| formula | case | method | remark | result |
|---|---|---|---|---|
| gaseous RhH2(acac)(cod) | acac: acetylacetonate, cod: 1,5-cyclooctadiene | ωB97X-D3(BJ) | a species has a lower, rearranged form | magnitude of the dipole moment 2.41 D |
| calcium–tantalum neutral-atom pair in isolation | lowest electronic state located, positive if the negative end points away from Ta | scalar-relativistic r2SCAN | - | dipole moment function μ(R) at R = 0.7 Å -0.52 D; dipole moment function μ(R) at R = 0.8 Å 0.51 D; dipole moment function μ(R) at R = 0.9 Å -0.44 D; dipole moment function μ(R) at R = 1 Å -0.19 D; dipole moment function μ(R) at R = 1.1 Å 0.14 D; dipole moment function μ(R) at R = 1.2 Å 0.05 D |
| gaseous In(OMe) | - | PBE0-D3(BJ) | - | total dipole moment 1.55 D; HOMO energy level -6.70 eV; theoretical HOMO-LUMO separation 5.36 eV; ZPVE 104.7 kJ mol⁻¹; standard molar entropy at 298 K 306 J/(mol K); harmonic frequency of the strongest IR band 1162 cm^-1 |
| gaseous AlC9H19N2, the monomer of Al2(C7H13N2)2(Me)4 (C7H13N2 has SMILES CC(C)[N-]C1=NCCC1) | from the crystal with space group P21/c, 2 formula units per primitive cell | rev-vdW-DF2 | - | dipole moment magnitude 3.90 D; lowest harmonic frequency ω_min 27 cm^-1 |
| gaseous In(NHtBu)3 | - | PBE0-D3(BJ) | - | total dipole moment 0.40 D; HOMO energy level -6.02 eV; theoretical HOMO-LUMO separation 5.40 eV; ZPVE 1083.5 kJ mol⁻¹; standard molar entropy at 298 K 660 J/(mol K); harmonic frequency of the strongest IR band 1257 cm^-1 |
| gaseous In(SiH3)F2 | - | ωB97X-D3(BJ) | - | magnitude of the dipole moment 4.82 D |
| gaseous CuC7H12N3, the monomer of Cu2(C7H12N3)2 (C7H12N3 has SMILES C1CN=C2[N-]CCCN2C1) | from the crystal with space group P21/c, 2 formula units per primitive cell | rev-vdW-DF2 | - | dipole moment magnitude 1.62 D; lowest harmonic frequency ω_min 76 cm^-1 |
| gaseous Hhfac | name: hexafluoroacetylacetone (enol) | ωB97M-V without VV10//ωB97X-D3(BJ) | - | permanent electric dipole moment 0.64 D; static electronic polarizability (αxx + αyy + αzz)/3 11.4 Å3 |
| gaseous TiBr4 | - | PBE0-D3(BJ) | - | total dipole moment 0.00 D; HOMO energy level -8.73 eV; theoretical HOMO-LUMO separation 5.10 eV; ZPVE 11.0 kJ mol⁻¹; standard molar entropy at 298 K 387 J/(mol K); harmonic frequency of the strongest IR band 399 cm^-1 |
| manganese–molybdenum neutral-atom pair in isolation | lowest electronic state located, positive if the negative end points away from Mo | scalar-relativistic r2SCAN | - | dipole moment function μ(R) at R = 0.6 Å 3.00 D; dipole moment function μ(R) at R = 0.7 Å -0.41 D; dipole moment function μ(R) at R = 0.8 Å 0.02 D; dipole moment function μ(R) at R = 0.9 Å 0.15 D; dipole moment function μ(R) at R = 1 Å 0.23 D; dipole moment function μ(R) at R = 1.1 Å 0.39 D |
| fluorine–neon neutral-atom pair in isolation | lowest electronic state located, positive if the negative end points away from Ne | scalar-relativistic r2SCAN | - | dipole moment function μ(R) at R = 0.7 Å -1.86 D; dipole moment function μ(R) at R = 0.8 Å -2.01 D; dipole moment function μ(R) at R = 0.9 Å -2.19 D; dipole moment function μ(R) at R = 1 Å -3.18 D; dipole moment function μ(R) at R = 1.1 Å 0.54 D; dipole moment function μ(R) at R = 1.2 Å 1.73 D |
| gaseous Hf(NiPr2)4 | - | PBE0-D3(BJ) | - | total dipole moment 0.41 D; HOMO energy level -5.46 eV; theoretical HOMO-LUMO separation 5.24 eV; ZPVE 2049.7 kJ mol⁻¹; standard molar entropy at 298 K 951 J/(mol K); harmonic frequency of the strongest IR band 3055 cm^-1 |